Compound	Space group	Case	Method	Result	expt.
K2 Na2 Se4 Si1	Ibam, no. 72	-	r²SCAN+rVV10	mass density 2.92 g/cm³; E_coh 3.36 eV/atom	-
Ba3 Bi2 Ca3 F1 Tl1	Amm2, no. 38	-	r²SCAN+rVV10	mass density 5.61 g/cm³; E_coh 3.55 eV/atom	-
Fe1 I1 Na2 O6	P2_1/c, no. 14	-	DFT (r2SCAN)	mass density 4.94 g/cm³; energy above the convex hull of competing phases 12 meV atom⁻¹; E_coh 3.73 eV/atom	-
triclinic CuWO4	P-1	-	r²SCAN+rVV10	mass density 7.89 g/cm³; energy above the convex hull of competing phases -13 meV atom⁻¹; E_coh 5.82 eV/atom	density = 7.5 g/cm³ (298 K)
MnCrIr2O5F3	Pmn21	-	r²SCAN+U	mass density 7.79 g/cm³; energy above the convex hull of competing phases 28 meV atom⁻¹; density of states at the Fermi level 0.21 per eV per atom	-
O4 Pd1 Sb1	I4_1md, no. 109	-	DFT (r2SCAN)	mass density 6.99 g/cm³; energy above the convex hull of competing phases -17 meV atom⁻¹; E_coh 4.05 eV/atom; density of states at the Fermi level 0.12 per eV per atom	-
LiLuGeO4	Imma	-	DFT (r2SCAN)	mass density 6.65 g/cm³; E_coh 5.64 eV/atom	-
Ge1 Te1 Zr1	Pnma, no. 62	-	DFT (r2SCAN)	mass density 7.35 g/cm³; energy above the convex hull of competing phases 84 meV atom⁻¹; E_coh 4.76 eV/atom; density of states at the Fermi level 0.12 per eV per atom	Ge1 Te1 Zr1 (tetragonal, P4/nmm): density = 7.51 g/cm³ (directly measured, not X-ray)
Cl3 H4 N1	R3m, no. 160	-	r²SCAN+D4	mass density 1.90 g/cm³	-
Fe3AuN	Pm-3m	-	DFT (PBE)	mass density 10.77 g/cm³; energy above the convex hull of competing phases -15 meV atom⁻¹; E_coh 4.68 eV/atom; density of states at the Fermi level 0.91 per eV per atom	-
Sr2MnSnO6	R-3	-	DFT (r2SCAN)	mass density 6.11 g/cm³; energy above the convex hull of competing phases 38 meV atom⁻¹; E_coh 5.23 eV/atom	-
Hg1 K1 Na1 Te2	I-4m2, no. 119	-	DFT (r2SCAN)	mass density 5.12 g/cm³; energy above the convex hull of competing phases 21 meV atom⁻¹; E_coh 2.20 eV/atom	-
Li2CoMnS4	I-4	-	DFT (r2SCAN)	mass density 2.73 g/cm³; energy above the convex hull of competing phases 125 meV atom⁻¹; E_coh 3.77 eV/atom; density of states at the Fermi level 0.35 per eV per atom	-
Ag2 Br2 Cl4 Pd1	Pnnm, no. 58	-	DFT (r2SCAN)	mass density 4.65 g/cm³; energy above the convex hull of competing phases 9 meV atom⁻¹; E_coh 2.51 eV/atom	-
NdRh6TlB2	Fm-3m	-	DFT (r2SCAN)	mass density 11.17 g/cm³; energy above the convex hull of competing phases 41 meV atom⁻¹; density of states at the Fermi level 0.64 per eV per atom	-
Cl4 Pb1 Rb2	I4/mmm, no. 139	-	r²SCAN+rVV10	mass density 3.37 g/cm³; energy above the convex hull of competing phases 82 meV atom⁻¹; E_coh 3.30 eV/atom	-
Ba1 Be1 Te2	C2/c, no. 15	-	DFT (r2SCAN)	mass density 5.21 g/cm³; energy above the convex hull of competing phases 125 meV atom⁻¹; E_coh 3.76 eV/atom	-
SrNi5Ge3	Cmcm	no spin	DFT (r2SCAN)	mass density 7.39 g/cm³; E_coh 4.51 eV/atom; density of states at the Fermi level 0.48 per eV per atom	-
Cr1 Ni1 P4	P2_12_12, no. 18	non-spin-polarized	DFT (r2SCAN)	mass density 4.81 g/cm³; E_coh 3.90 eV/atom; density of states at the Fermi level 0.38 per eV per atom	-
Lu1 Pd1 Zn2	Cmcm, no. 63	-	DFT (r2SCAN)	mass density 9.79 g/cm³; E_coh 3.44 eV/atom; density of states at the Fermi level 0.496 per eV per atom	-
La3 Sb1 Te3	C2, no. 5	-	DFT (r2SCAN)	mass density 6.66 g/cm³; energy above the convex hull of competing phases -7 meV atom⁻¹; E_coh 4.81 eV/atom	-
Mn1 Nb2 S4	Pnnm, no. 58	-	r²SCAN+rVV10	mass density 4.99 g/cm³; energy above the convex hull of competing phases -37 meV atom⁻¹; E_coh 5.51 eV/atom	Mn0.5NbS2 (alloy, hexagonal): density = 4.71 g/cm³
Ge1 Ir1 Na1	I-42m, no. 121	-	DFT (r2SCAN)	mass density 8.53 g/cm³; energy above the convex hull of competing phases -112 meV atom⁻¹; E_coh 4.36 eV/atom; density of states at the Fermi level 0.34 per eV per atom	-
Pt2 Si1 Sr1	Cmcm, no. 63	-	DFT (PBE)	mass density 10.07 g/cm³; energy above the convex hull of competing phases 52 meV atom⁻¹	-